First-principles data

[r2SCAN on r2SCAN+rVV10 geometries] a-Sc2O3, one He atom (remark: not checked against measurements; a learned potential made the glass): solution energy at the lowest site (from the free gas, negative if bound, median over 5 cells) = 0.53 eV
[rev-vdW-DF2 on r2SCAN+rVV10 geometries] amorphous Y2Si2O7, one triplet O2 molecule (remark: not checked against measurements; a learned potential made the glass; the search can miss sites where the gas takes an electron or reacts): solution energy at the lowest site (from the free gas, negative if bound, median over 5 cells) = 0.25 eV